Computed values

reaction Mo(PhEt)* + O* → Mo(cyclo[C(CHCH3)CHCHCHCHCH])* + OH* on Mo(321), PhEt: ethylbenzene | optB88-vdW//rev-vdW-DF2 (remark: the same calculation in rev-vdW-DF2 missed its lab check) | activation energy relative to the separately adsorbed reactants 1.74 eV
amorphous ternary oxide containing indium and gallium in a mole ratio of 3 to 1, In atom (bonded to 6 O; 3.36 Å from the defect) at interstitial H (charge -1; as H on metal; nearest metals In at 1.9 Å, In at 2.0 Å, Ga at 3.0 Å, In at 3.1 Å and In at 3.4 Å) | r²SCAN (remark: such values missed their lab check, which had only other elements; a learned potential made the glass; usually not the lowest form at this charge; includes a lasting rearrangement of the glass) | QCC C_Q for In-115 58 MHz | quadrupolar asymmetry 0.30
diamond cubic Si (Fd-3m), pair made of a gold substitutional and an antimony substitutional, net magnetization 1 μB (q = +1), 2 μB (q = 0) | DD-r2SCAN (remark: the spin is unsure) | charge-state transition level (+1/0) referenced to the VBM 0.26 eV | charge-state transition level (+1/0) under the CBM 0.88 eV
alpha-quartz SiO2 (P3221), Hg on Si's site, net spin 1 μB at charge -1 and 0 μB at charge -2, in a metastable form at charge -2 | DD-r2SCAN (remark: such values missed their lab check) | emission FWHM at 0 K for electron capture in charge state -1 0.61 eV | spectral width of the emission at T = 0 K (h⁺ capture, initial q = -2) 0.53 eV
HfO2:(Al,V) in the polar Pca2₁ phase, on 6.25% and 6.25% of cation sites respectively, no applied stress, one SQS realization with cell contents Hf28Al2V2O64 | r2SCAN+rVV10 | mean Born charge of aluminum 3.49 e | mean Born charge of hafnium 5.23 e | mean Born charge of vanadium 5.64 e | mean Born charge of oxygen -2.57 e
C (Fd-3m), Pt on C's site, charge -1, 3 unpaired electrons, no free-carrier scattering, 1e20 defects/cm³ | r2SCAN + T-matrix and Boltzmann transport (remark: this method missed its lab check on dopants that give free carriers; leaves out scattering by the defect's spin or reorientation) | average phonon-defect scattering rate at 4 THz due to force-constant changes only 0.20 ns⁻¹ | average phonon-defect scattering rate at 6 THz due to force-constant changes only 1.1 ns⁻¹ | average phonon-defect scattering rate at 8 THz due to force-constant changes only 3.8 ns⁻¹ | average phonon-defect scattering rate at 12 THz due to force-constant changes only 41 ns⁻¹ | average phonon-defect scattering rate at 16 THz due to force-constant changes only 190 ns⁻¹ | average phonon-defect scattering rate at 24 THz due to force-constant changes only 110 ns⁻¹
Si2H6 on an otherwise clean W(110) surface, coverage 0.88 per nm², reacted: split into 2 × SiH3 (on W), 1 Si-Si bond opened | RPBE (remark: the same calculation in r2SCAN+rVV10 missed its lab check; other products may be lower) | reactive adsorption energy relative to the gas-phase molecule (negative = exothermic) -4.08 eV
a-In–Ga–Zn–O with cation ratio In:Ga:Zn = 3:2:1, Ga atom (bonded to 4 O; 3.72 Å from the defect) at an O vacancy (charge 0; the missing O was bonded to 2 In and 1 Ga; nearest metals In at 1.7 Å, In at 1.8 Å, Ga at 2.4 Å, In at 3.0 Å and Ga at 3.4 Å) | r²SCAN (remark: such values missed their lab check; a learned potential made the glass; the sign means little, as η is near 1) | nuclear quadrupole coupling constant C_Q of ⁷¹Ga -12.2 MHz | quadrupolar asymmetry 0.97
the aqueous conversion of [TiO(C3H2O4)(H2O)3] (distorted octahedral, singlet, ligand bound by 2 carboxyl O) to [Ti(C3H2O4)(OH)2(H2O)2] (octahedral, singlet, ligand bound by 2 carboxyl O), balanced by liquid water; ligand, in any protonation state: malonate | LC-ωPBE-D3(BJ)/SMD//B3LYP-D4 with no outer waters (remark: not checked against measurements) | standard Gibbs free energy change at 25 °C 2.0 kJ mol⁻¹
ZB GaAs, tungsten-on-gallium substitution, q = +1, 2 unpaired spins | HSE | nearest-neighbor W–As distance (4 As atoms) 2.46 Å | stretching force constant between tungsten and each of its 4 nearest arsenic atoms 9.9 eV/Å²
missing O atom near the interface of amorphous HfO2 with amorphous In2O3, 0.0 Å into the amorphous HfO2 from interface 1, total charge +1, reaction: H in the O vacancy → the vacancy + H on a nearby anion | r2SCAN + transition-state theory with a kT/h prefactor (remark: one path at one site in one model; may include a change elsewhere in the stack; more than one step, with one saddle converged; not checked against measurements) | decadic logarithm of the forward rate constant in 1/s, corrected for zero-point energy, at 125 °C -13.4 | decadic logarithm of the forward rate constant in 1/s, corrected for zero-point energy, at 400 °C -2.4
gas-phase dissociation GaH(NMe2)2 → Ga(NMe2)2 + H | ωB97M-V//ωB97X-D3(BJ) (remark: not checked against measurements) | ΔE_diss(0 K) 3.50 eV